Simulation summary

- Hf5MoRu4 (P4/mmm): DFT (r2SCAN) L* 77, redness (a*) 2, b* (CIELAB color) 4, chroma C* 5
- Ru2Rh9Pt (P4/mmm): DFT (r2SCAN) formation enthalpy 0.00 eV atom⁻¹
- Mn₈Ga₄CN₃ (P3̄m1): DFT (r2SCAN) atomic volume 11.8 Å^3/atom
- NaGdSe2 (R-3m): r2SCAN+rVV10 Gd 5d orbital occupancy per atom 1.8, Gd 4f orbital occupancy per atom 7.1, centre of gravity of the occupied Gd 4f states with respect to the top of the valence band -4.29 eV, Se 4p orbital occupancy per atom 4.8, centre of gravity of the occupied Se 4p states with respect to the top of the valence band -1.56 eV
- Ca₃Rh₂Pd₂As₄ (P3̄m1): DFT (r2SCAN) closest Rh–As contact distance 2.39 Å, closest Pd–As contact distance 2.40 Å, closest Ca–As contact distance 3.09 Å
- La₃Ru₂Ga₃ (C2/m): DFT (r2SCAN) modulus of rigidity (G) 30.9 GPa, modulus of elasticity in tension 80.7 GPa, Poisson's ratio (μ) 0.31, ρ_calc 7.33 g/cc, bulk modulus B 68.5 GPa, AU 1.5
- Hf₄CuZn (P4/mmm): DFT (r2SCAN) N_5d(EF) of Hf in states/(eV·Hf atom) 0.59, N_3d(EF) of Cu in states/(eV·Cu atom) 0.096, N_3d(EF) of Zn in states/(eV·Zn atom) 0.012
- YPtGa₄ (P1̄): DFT (r2SCAN) plasma frequency ωp 3.53 eV, Fermi velocity vF (rms) 5.87 ×10⁵ m/s, ρ0λ product 25.0 ×10⁻¹⁶ Ω m², minimum plasma frequency 2.52 eV, maximum plasma energy ħω_p 4.50 eV, resistivity × MFP along the best axis 16.4 ×10⁻¹⁶ Ω m²